Simulation summary

Bi2NaO6Sc [R3]
functional: BLYP
enthalpy of formation: -1.84 eV/atom

LaLuV2O8 [I-4m2]
functional: optB88-vdW
remark: doubtful: it includes the strain energy of another functional's geometry
enthalpy of formation: -3.33 eV/atom

IrRh3 [P-6m2]
functional: AM05
enthalpy of formation: 0.04 eV/atom

Co4FeRh [Amm2]
functional: MACE-MPA-0 (machine-learned potential)
enthalpy of formation: 0.02 eV/atom

LiAgB2S4 [I-4]
functional: hybrid DFT (HSE06)
enthalpy of formation: -0.61 eV/atom

Al2AsGaP2 [Imm2]
functional: DFT (PBEsol)
enthalpy of formation: -0.47 eV/atom

Pd2Y3Zn [P4/mmm]
functional: rVV10
remark: doubtful: it includes the strain energy of another functional's geometry
enthalpy of formation: -0.72 eV/atom

Mg2IrPtCu4 [I4/mmm]
functional: DFT (PBEsol)
enthalpy of formation: -0.22 eV/atom

Bi2CdK2Sn [P3m1]
functional: PBEsol+D3(BJ)
enthalpy of formation: -0.18 eV/atom

AgBa2Cu2 [R-3m]
functional: DFT (r2SCAN)
enthalpy of formation: -0.03 eV/atom

In4AlSb5 [Imm2]
functional: PET-MAD-S 1.6 (machine-learned potential)
enthalpy of formation: -0.24 eV/atom

C2HfNZr2 [P-3m1]
functional: PET-OMAD-S (machine-learned potential)
enthalpy of formation: -1.36 eV/atom

Ag2CuSr [R3m]
functional: r2SCAN+SOC
enthalpy of formation: -0.10 eV/atom

CuZr3 [P4/mmm]
functional: hybrid DFT (HSE06)
enthalpy of formation: -0.06 eV/atom

InSbSe2 [P4/mmm]
functional: DFT (r2SCAN)
remark: doubtful
enthalpy of formation: -0.27 eV/atom

CaCuLaZn [P3m1]
functional: PET-OMat-S (machine-learned potential)
enthalpy of formation: -0.12 eV/atom

Se5Sn4Sr [Immm]
functional: PET-MAD-S 1.6 (machine-learned potential)
enthalpy of formation: -0.80 eV/atom

Na3LiCu4S4 [C2/m]
functional: r2SCAN+D3(BJ)
enthalpy of formation: -0.84 eV/atom

A15 vanadium-gallium
functional: hybrid DFT (HSE06)
enthalpy of formation: -0.22 eV/atom

Pb2TeI2 [R-3m]
functional: r2SCAN+rVV10
enthalpy of formation: -0.80 eV/atom

NNbZr [P4/nmm]
functional: vdW-DF3-opt2
enthalpy of formation: -0.95 eV/atom

IrMoPtW [Pmmm]
functional: rev-vdW-DF2
remark: doubtful: it includes the strain energy of another functional's geometry
enthalpy of formation: -0.29 eV/atom

Co2GeIrSi2 [P4mm]
functional: PET-OMat-S (machine-learned potential)
enthalpy of formation: -0.29 eV/atom

Br5ClGe2Sr [Cm]
functional: DFT-LDA
remark: doubtful: it includes the strain energy of another functional's geometry
enthalpy of formation: -1.37 eV/atom

CeNiO3 [R-3c]
functional: hybrid DFT (HSE06)
remark: not the ground state; doubtful: it includes the strain energy of another functional's geometry
enthalpy of formation: -2.22 eV/atom

YPt2Ag3 [Imm2]
functional: MACE-MPA-0 (machine-learned potential)
enthalpy of formation: -0.46 eV/atom

SrCa3SiGeO8 [C2]
functional: DFT (PBEsol)
enthalpy of formation: -2.86 eV/atom

Ge2InO7Sc [C2]
functional: SevenNet-0+D3(BJ) (machine-learned potential)
enthalpy of formation: -2.18 eV/atom

C3Lu2N6 [C2/m]
functional: DFT (r2SCAN)
enthalpy of formation: -0.93 eV/atom

ordered Zn0.75Cd0.25O2 [R-3]
functional: DFT (PBEsol)
enthalpy of formation: -0.72 eV/atom

IrPd3 [Pm-3m]
functional: hybrid DFT (HSE06)
remark: doubtful: it includes the strain energy of another functional's geometry
enthalpy of formation: 0.16 eV/atom

AgBi2K2Rb3 [R-3m]
functional: DFT (PBEsol)
enthalpy of formation: -0.35 eV/atom